Simulation summary

amorphous In-Zn mixed oxide with a molar In-to-Zn ratio of 1:3, O atom (neighbours Zn at 2.00 Å (which has 3 O), Zn at 2.04 Å (4 O), In at 2.12 Å (5 O), In at 2.17 Å (6 O); 2.07 Å from the defect) at an O vacancy holding one H (charge +1; as H on metal; the missing O was bonded to 3 In and 1 Zn; nearest metals In at 2.0 Å, In at 2.3 Å, Zn at 2.6 Å, In at 2.7 Å and In at 3.6 Å) | LAK ΔSCF on r2SCAN geometries (remark: not checked against measurements; a learned potential made the glass; without the cell's charged background, about 0.2 eV higher per unit of positive charge) | O 1s binding energy relative to the average for oxygen in the defect-free film: 0.21 eV
monoclinic HfO2(010) sandwiched between Pt(111) electrodes, O atom (bonded to 4 Hf at 2.14 to 2.25 Å; 3.6 Å from the defect's centre; 4.2 Å into the monoclinic HfO2(010) from the electrode's outer plane) at F on O's site (2.4 Å into the monoclinic HfO2(010) from the electrode's outer plane) in a stack | LAK ΔSCF on r2SCAN geometries (remark: atoms' shifts narrowly missed their lab check; one small model of the interface; the shift's zero is unsure by a few tenths of an eV) | O 1s XPS chemical shift relative to the average binding energy 3–5.5 Å from the metal electrode in defect-free monoclinic HfO2(010): 0.13 eV
amorphous phase of In-Ga-Zn-O with 2:3:1 cation stoichiometry, random atom, pristine structure | LAK ΔSCF on r2SCAN geometries (remark: not checked against measurements; a learned potential made the glass) | avg. ΔBE(O 1s) (4 sites bonded to 3 Ga, vs. mean O BE of the defect-free film): 0.67 eV | chemical shift of the O 1s binding energy with respect to its average in the defect-free film, averaged over the 9 O atoms bound to 2 In and 1 Ga: -0.26 eV | chemical shift of the O 1s binding energy with respect to its average in the defect-free film, averaged over the 3 O atoms bound to 2 In and 2 Ga: 0.52 eV | ΔEB(O 1s) relative to the O average in the defect-free film (mean of the 6 sites coordinated to 2 In, 1 Ga and 1 Zn): -0.38 eV | chemical shift of the O 1s binding energy with respect to its average in the defect-free film, averaged over the 13 O atoms bound to 1 In and 2 Ga: 0.02 eV | ΔEB(O 1s) relative to the O average in the defect-free film (mean of the 4 sites coordinated to 1 In, 2 Ga and 1 Zn): 0.33 eV
Si4O5N2 on Si(001), O atom (bonded to 2 Si at 1.62 to 1.65 Å with an angle of 168°; 4.4 Å from the defect's centre; 0.5 Å into the amorphous Si4O5N2 from the interface) at an O vacancy with added H (charge 0; spin moment 1 μB; 0.3 Å into the amorphous Si4O5N2 from the interface) in a stack | PBEsol ΔSCF on HSE06 geometries (remark: atoms' shifts narrowly missed their lab check; one small model of the interface; the mean of any spin-split line) | EB − ⟨EB⟩ for O 1s (average taken inside the amorphous Si4O5N2 without the defect): -0.80 eV
amorphous In3GaZn2O8 with an amorphous Al2O3 overlayer, O atom (bonded to 1 N at 1.42 Å and 2 In at 2.17 to 2.23 Å; bonded to the added N; 6.9 Å into the amorphous In3GaZn2O8 from the other interface) at an O vacancy with added N (charge +4; spin moment 1 μB; 6.9 Å into the amorphous In3GaZn2O8 from the interface) in a stack | HSE06 ΔSCF (remark: atoms' shifts narrowly missed their lab check; one small model of the interface; the mean of any spin-split line; includes a wider rearrangement of the stack; an unsure alignment; atoms move off their sites) | O 1s core-level shift relative to the same atom in the defect-free structure: 3.57 eV
adsorbate-free Rh(111), O atom (bonded to C and Ti, and to Rh of the surface; one of 3 alike) of intact adsorbed Ti(OMe)4, coverage 1.01 × 10¹⁴ cm⁻² | r2SCAN ΔSCF on r2SCAN+rVV10 geometries (remark: not checked against measurements) | core-level O 1s binding-energy shift (relative to O bonded to C and Ti in gaseous Ti(OMe)4, after adding the adsorbate-free surface's work function): -0.98 eV | initial-state part of the O 1s shift (relative to O bonded to C and Ti in gaseous Ti(OMe)4, after adding the adsorbate-free surface's work function): 1.57 eV | final-state (screening) part of the O 1s shift (relative to O bonded to C and Ti in gaseous Ti(OMe)4, after adding the adsorbate-free surface's work function): -2.55 eV
amorphous In-Zn oxide (In:Zn = 1:2), O atom (neighbours Zn at 1.99 Å (which has 4 O), In at 2.08 Å (5 O), In at 2.14 Å (5 O); 2.47 Å from the defect) at an O vacancy holding one H (charge -1; as H on metal; the missing O was bonded to 2 In and 2 Zn; nearest metals In at 1.9 Å, Zn at 2.1 Å, Zn at 2.1 Å, In at 2.2 Å and Zn at 3.5 Å) | LAK ΔSCF on r2SCAN geometries (remark: not checked against measurements; a learned potential made the glass; it may ionize in a larger cell; metals trap two of the electrons, and in HSE06 such forms are almost never as stable as charge +1; without the cell's charged background, about 0.2 eV higher per unit of positive charge) | O 1s binding energy relative to the average for oxygen in the defect-free film: -0.59 eV
amorphous HfO2 on amorphous InGaZn4O7, O atom (bonded to 3 Hf at 2.02 to 2.23 Å; 0.6 Å from the defect's centre; 3.7 Å into the amorphous HfO2 from the interface) at an O vacancy (charge +2; 3.7 Å into the amorphous HfO2 from the interface) in a stack | HSE06 ΔSCF (remark: atoms' shifts narrowly missed their lab check; one small model of the interface; includes a wider rearrangement of the stack; atoms move off their sites; the defect has rebonded away from its first site) | O 1s core-level shift relative to the same atom in the defect-free structure: 0.86 eV
amorphous phase of In-Ga-Zn-O with 3:2:1 cation stoichiometry, O atom (neighbours Zn at 1.92 Å (which has 5 O), In at 2.14 Å (5 O), In at 2.28 Å (6 O), In at 2.44 Å (5 O)), sample 4, generated by quenching, no defect introduced | HSE06 ΔSCF on r2SCAN geometries (remark: not checked against measurements; a learned potential made the glass) | O 1s binding energy relative to the average for oxygen in the defect-free film: -0.37 eV
amorphous phase of In-Ga-Zn-O with 2:1:2 cation stoichiometry, O atom (neighbours Zn at 1.94 Å (which has 4 O), Zn at 1.95 Å (5 O), Zn at 1.96 Å (4 O), Zn at 2.02 Å (4 O)), sample 5, generated by quenching, no defect introduced | r2SCAN ΔSCF (remark: not checked against measurements; a learned potential made the glass) | O 1s binding energy relative to the average for oxygen in the defect-free film: 0.24 eV
amorphous In-Zn mixed oxide with a molar In-to-Zn ratio of 2:1, O atom (neighbours In at 2.08 Å (which has 5 O), In at 2.18 Å (5 O), In at 2.24 Å (6 O), In at 2.53 Å (6 O); 1.98 Å from the defect) at an O vacancy (charge +2; the missing O was bonded to 3 In; nearest metals In at 2.0 Å, In at 2.0 Å, In at 2.2 Å, In at 3.4 Å and In at 3.4 Å) | HSE06 ΔSCF on r2SCAN geometries (remark: not checked against measurements; a learned potential made the glass; without the cell's charged background, about 0.2 eV higher per unit of positive charge) | O 1s binding energy relative to the average for oxygen in the defect-free film: 0.19 eV
monoclinic HfO2, Ca_{Hf}–Li_{i}, charge -1, atom: O with 2 Hf at 1.99 to 2.07 Å, 1 Li at 2.04 Å and 1 Ca at 2.26 Å, 2.0 Å from the defect | HSE06 ΔSCF on r2SCAN geometries (remark: such values missed their lab check) | O 1s core-level shift relative to the same site in the perfect crystal: -0.66 eV | O 1s XPS chemical shift vs. the mean of all oxygen sites in the defect-free crystal: -0.92 eV
amorphous phase of In-Ga-Zn-O with 5:1:6 cation stoichiometry, O atom (neighbours Zn at 1.90 Å (which has 4 O), In at 2.13 Å (6 O), In at 2.17 Å (6 O), In at 2.40 Å (6 O)), sample 7, generated by quenching, no defect introduced | r2SCAN ΔSCF (remark: not checked against measurements; a learned potential made the glass) | O 1s binding energy relative to the average for oxygen in the defect-free film: -0.18 eV
tetragonal SrTiO3 [I4/mcm], Ir_{Ti}, charge -1, atom: O with 1 Ti at 1.88 Å, 1 Ir at 2.01 Å and 4 Sr at 2.68 to 2.85 Å, 2.0 Å from the defect | HSE06 ΔSCF on r2SCAN geometries (remark: such values missed their lab check) | O 1s core-level shift relative to the same site in the perfect crystal: 0.34 eV | O 1s XPS chemical shift vs. the mean of all oxygen sites in the defect-free crystal: 0.34 eV
hydroxyl-terminated beta-Ga2O3 (010) surface carrying 5.8 OH/nm² at terminal sites and 5.8 OH/nm² at bridging sites, O atom (in HOZn; bonded to H and Zn, and to Ga of the surface; accepting an H bond from O) of the adsorbed product of the step O-ZnEt* + H2O → O-Zn(OH)* + C2H6 (earlier: ZnEt2 binds at O-H and loses Et as C2H6), coverage 0.73 × 10¹⁴ cm⁻² | r2SCAN ΔSCF on r2SCAN+rVV10 geometries (remark: not checked against measurements; the product may have lower forms) | ΔEB(O 1s) relative to O bound to 2 H in H2O(g): -2.55 eV | O 1s CLS in the initial-state approximation, relative to O bonded to 2 H in an isolated H2O molecule: 0.53 eV | final-state effect on the O 1s core-electron binding energy shift from O bonded to 2 H in gaseous H2O: -3.08 eV
α-cristobalite SiO2(101) with 4.9 single silanols per nm², O atom (in C10H10LaO3; bonded to 2 O) of the adsorbed product of the step O-La(C5H5)2* + O3 → O-La(C5H5)(C5H5O3)* (earlier: LaCp3 binds at O-H and loses Cp as CpH), coverage 0.61 per nm² | PBEsol ΔSCF on r2SCAN+rVV10 geometries (remark: not checked against measurements; the product may have lower forms; less sure, as electrons probably drifted into a level that the hole pulls down) | O 1s CLS vs. O bonded to 2 O in gas-phase O3: -7.89 eV
amorphous Al2O3 on amorphous InGaZn4O7, O atom (bonded to 3 Al at 1.83 Å; 2.5 Å from the defect's centre; 5.0 Å into the amorphous Al2O3 from the interface) at an O vacancy with added N (charge -1; 5.3 Å into the amorphous Al2O3 from the interface) in a stack | r2SCAN ΔSCF on HSE06 geometries (remark: atoms' shifts narrowly missed their lab check; one small model of the interface) | EB − ⟨EB⟩ for O 1s (average taken inside the amorphous Al2O3 without the defect): -1.57 eV
amorphous In-Ga mixed oxide with a molar In-to-Ga ratio of 1:1, O atom (of those within 4 Å) whose 1s level changes most at an O vacancy (charge 0) | HSE06 ΔSCF on r2SCAN geometries (remark: not checked against measurements; a learned potential made the glass; some sites may ionize in a larger cell; some sites aren't minima in HSE06; some sites include a lasting rearrangement of the glass) | average O 1s binding energy shift of 32 sites with respect to the O average in the defect-free film: -0.07 eV | minimum ΔEB(O 1s) over 32 sites, referenced to the mean for O in the defect-free film: -0.94 eV | XPS binding-energy shift of O 1s from the oxygen average in the defect-free film (highest value among 32 sites): 1.23 eV | 1-standard-deviation spread of the O 1s XPS chemical shift over 32 sites: 0.52 eV | avg. ΔBE(O 1s) (5 sites bonded to 3 Ga, vs. mean O BE of the defect-free film): 0.86 eV | chemical shift of the O 1s binding energy with respect to its average in the defect-free film, averaged over the 11 O atoms bound to 2 In and 1 Ga: -0.32 eV
HfO2/SiO2 gate stack on Si(110), O atom (bonded to 4 Hf at 2.11 to 2.35 Å; 2.1 Å from the defect's centre; 1.6 Å into the amorphous HfO2 from the SiO2/HfO2 interface nearest the channel's upper face) at an O vacancy (charge 0; 3.5 Å into the amorphous HfO2 from the SiO2/HfO2 interface nearest the channel's upper face) in a stack | r2SCAN ΔSCF on HSE06 geometries (remark: atoms' shifts narrowly missed their lab check; one small model of the interface; includes this model's interface dipole) | O 1s core-level shift relative to the mean binding energy inside the defect-free amorphous SiO2 on the channel's upper face: -1.16 eV
orthorhombic Hf0.5Zr0.5O2 between W(001) electrodes, O atom (bonded to 2 Zr at 2.13 to 2.31 Å and 2 Hf at 2.17 to 2.30 Å; 3.5 Å from the defect's centre; 4.1 Å into the orthorhombic Hf0.5Zr0.5O2 from the electrode's outer plane that the polarization points away from) at interstitial H (1.5 Å into the orthorhombic Hf0.5Zr0.5O2 from the electrode's outer plane that the polarization points away from) in a stack | r2SCAN ΔSCF (remark: atoms' shifts narrowly missed their lab check; one small model of the interface; the shift's zero is unsure by a few tenths of an eV) | O 1s CLS referenced to the mean line 3 to 5.5 Å from the electrode in the orthorhombic Hf0.5Zr0.5O2 without the defect: -0.09 eV
amorphous phase of In-Ga-Zn-O with 1:4:1 cation stoichiometry, O atom (of a hydroxyl; neighbours Ga at 1.93 Å (which has 5 O), Zn at 1.99 Å (3 O), In at 2.45 Å (5 O); H at 0.999 Å; 1.0 Å from the defect) at interstitial H (charge -1; as a hydroxyl; nearest metals Ga at 2.4 Å, Zn at 2.5 Å, Ga at 2.8 Å, In at 2.8 Å and Zn at 3.0 Å) | r2SCAN ΔSCF (remark: a learned potential made the glass; metals trap two of the electrons, and in HSE06 such forms are almost never as stable as charge +1; without the cell's charged background, about 0.2 eV higher per unit of positive charge) | O 1s binding energy relative to the average for oxygen in the defect-free film: 0.63 eV
amorphous Ga-Zn mixed oxide with a molar Ga-to-Zn ratio of 1:5, O atom (of a hydroxyl; neighbours Zn at 1.92 Å (which has 4 O), Zn at 2.08 Å (5 O), Zn at 2.09 Å (4 O); H at 1.003 Å; 1.0 Å from the defect) at interstitial H (charge +1; as a hydroxyl; nearest metals Zn at 2.5 Å, Zn at 2.6 Å, Zn at 2.6 Å, Zn at 2.7 Å and Zn at 2.7 Å) | HSE06 ΔSCF on r2SCAN geometries (remark: a learned potential made the glass; includes a lasting rearrangement of the glass; without the cell's charged background, about 0.2 eV higher per unit of positive charge) | O 1s binding energy relative to the average for oxygen in the defect-free film: 1.46 eV
bare Si0.5Ge0.5(100), with buckled dimers (p(2×2)), O atom (in C4H10AlO; bonded to C and Al, and to Si of the surface) of reacted AlMe2(OiPr) (split into C4H10AlO (on Ge and Si) and CH3 (on Si)), coverage 0.82 per nm² | r2SCAN ΔSCF on r2SCAN+rVV10 geometries (remark: not checked against measurements; one random arrangement of the alloy; other products may be lower) | O 1s XPS chemical shift vs. the O atom bonded to C and Al in gas-phase dimethylaluminium isopropoxide (DMAI): 1.27 eV | initial-state part of the O 1s shift (relative to O bonded to C and Al in gaseous AlMe2(OiPr)): 3.47 eV | final-state (screening) part of the O 1s shift (relative to O bonded to C and Al in gaseous AlMe2(OiPr)): -2.20 eV
SiO2 on Si(111), O atom (bonded to 2 Si at 1.63 to 1.64 Å with an angle of 150°; 0.0 Å from the defect's centre; 4.2 Å into the amorphous SiO2 from the interface) at an O dangling bond (backed by one Si) (charge 0; spin moment 1 μB; 4.2 Å into the amorphous SiO2 from the interface) in a stack | PBEsol ΔSCF on HSE06 geometries (remark: atoms' shifts narrowly missed their lab check; one small model of the interface; the mean of any spin-split line; atoms move off their sites; the defect has rebonded away from its first site) | EB − ⟨EB⟩ for O 1s (average taken inside the amorphous SiO2 without the defect): -0.14 eV
monoclinic ZrO2 [P2_1/c], La_{Zr}–V_{O}, charge +1, on the O site with 3 Zr at 2.05 to 2.16 Å, atom: O with 2 Zr at 2.00 to 2.11 Å and 1 La at 2.23 Å, 2.2 Å from the defect | r2SCAN ΔSCF (remark: such values missed their lab check) | O 1s core-level shift relative to the same site in the perfect crystal: -0.15 eV | O 1s XPS chemical shift vs. the mean of all oxygen sites in the defect-free crystal: -0.38 eV | O 1s BE shift due to initial-state effects, relative to the same lattice site in the pristine bulk: -0.18 eV | final-state contribution to the O 1s core-level shift relative to the same site in the perfect crystal: 0.03 eV
bare InP(110), O atom (bonded to C, and to In of the surface; accepting an H bond from O) of intact adsorbed hexafluoroacetylacetone (enol), coverage 0.68 per nm² | r2SCAN ΔSCF on r2SCAN+rVV10 geometries (remark: not checked against measurements) | O 1s XPS binding-energy shift relative to O bonded to C in gaseous 1,1,1,5,5,5-hexafluoro-2,4-pentanedione: -2.82 eV | initial-state part of the O 1s shift (relative to O bonded to C in gaseous Hhfac): -1.00 eV | final-state shift ΔEf of the O 1s level relative to O bonded to C in gaseous 1,1,1,5,5,5-hexafluoro-2,4-pentanedione: -1.82 eV
polar-oriented Al0.25Ga0.75N with SiO2 overlayers, O atom (bonded to 1 Si at 1.60 Å and 1 Ga at 1.81 Å with an angle of 120°; 3.1 Å from the defect's centre; 0.9 Å into the amorphous SiO2 from the interface at the metal face (0001) of Al0.25Ga0.75N) at a Ga dangling bond (backed by three N) (charge 0; spin moment 1 μB; 0.5 Å into the Al0.25Ga0.75N from the interface at the metal face (0001) of Al0.25Ga0.75N) in a stack | r2SCAN ΔSCF on HSE06 geometries (remark: atoms' shifts narrowly missed their lab check; one small model of the interface; the mean of any spin-split line) | O 1s core-level shift relative to the same atom in the defect-free structure: -0.01 eV
amorphous In-Zn mixed oxide with a molar In-to-Zn ratio of 1:5, O atom (neighbours Zn at 2.02 Å (which has 3 O), Zn at 2.05 Å (4 O), Zn at 2.08 Å (4 O), Zn at 2.11 Å (4 O), Zn at 2.17 Å (4 O); 2.75 Å from the defect) at an O vacancy (charge 0; the missing O was bonded to 4 Zn; nearest metals Zn at 1.7 Å, Zn at 1.8 Å, Zn at 1.9 Å, Zn at 2.1 Å and Zn at 3.2 Å) | HSE06 ΔSCF on r2SCAN geometries (remark: not checked against measurements; a learned potential made the glass; it may ionize in a larger cell) | O 1s binding energy relative to the average for oxygen in the defect-free film: 0.13 eV
o-phase Hf0.5Zr0.5O2(100) on an amorphous SiO2 layer, O atom (bonded to 2 Zr at 2.01 to 2.25 Å and 1 Hf at 2.08 Å; 2.4 Å from the defect's centre; 3.1 Å into the orthorhombic Hf0.5Zr0.5O2 from the interface) at an O vacancy (charge +2; 4.5 Å into the orthorhombic Hf0.5Zr0.5O2 from the interface) in a stack | PBEsol ΔSCF on HSE06 geometries (remark: atoms' shifts narrowly missed their lab check; one small model of the interface; the alloy is an ordered stand-in; includes a wider rearrangement of the stack) | O 1s core-level shift relative to the same atom in the defect-free structure: 0.69 eV | O 1s core-level shift in the initial-state approximation, with respect to the same atom in the absence of the defect: 0.66 eV | final-state component of the O 1s CLS vs. the same atom in the defect-free cell: 0.03 eV
Al2O3/Al0.25Ga0.75N(0001) interface, O atom (bonded to 1 H at 0.98 Å and 2 Al at 1.77 to 1.81 Å; bonded to the added H; 4.9 Å into the amorphous Al2O3 from the interface at the Ga face (0001) of Al0.25Ga0.75N) at interstitial H (charge +1; 4.9 Å into the amorphous Al2O3 from the interface at the N face (000-1) of Al0.25Ga0.75N) in a stack | r2SCAN ΔSCF on HSE06 geometries (remark: atoms' shifts narrowly missed their lab check; one small model of the interface; the glass has partly ordered) | EB − ⟨EB⟩ for O 1s (average taken inside the amorphous Al2O3 without the defect): 1.79 eV
hydroxylated alpha-phase Al2O3 (0001) with 15.3 × 10¹⁴ bridging OH groups per cm², O atom (in a molecule with no bond to the surface; bonded to C; accepting 2 H bonds from O) of intact adsorbed butanal, coverage 0.73 × 10¹⁴ cm⁻² | HSE06 ΔSCF on r2SCAN+rVV10 geometries (remark: not checked against measurements; less sure, as electrons probably drifted into a level that the hole pulls down) | core-level O 1s binding-energy shift (relative to O bonded to C in gaseous butanal): -1.38 eV
monoclinic HfO2(010) slab contacted on both sides by TiN(001), with a surplus of 7.5 O atoms nm⁻², O atom (bonded to 2 Ti at 1.92 to 1.94 Å and 1 Hf at 2.10 Å; bonded to the added Ti; 2.0 Å into the monoclinic HfO2(010) from the electrode's outer plane) at Ti on Hf's site (2.9 Å into the monoclinic HfO2(010) from the electrode's outer plane) in a stack | LAK ΔSCF on r2SCAN geometries (remark: atoms' shifts narrowly missed their lab check; one small model of the interface) | O 1s core-level shift relative to the same atom in the defect-free structure: 0.04 eV